DFT results

| formula | space group | theory | heat of formation [eV/atom] |
|---|---|---|---|
| CuGa₆Rh₃ | P3m1, trigonal | r2SCAN | -0.49 |
| Ge₆Pd₂₀Th₃ | Fm-3m, cubic | r2SCAN | -0.69 |
| H₆Li₂Si | P4₂/mnm, tetragonal | r2SCAN | -0.17 |
| Mn2Co2RhSb2 | P-4m2 | r2SCAN | -0.27 |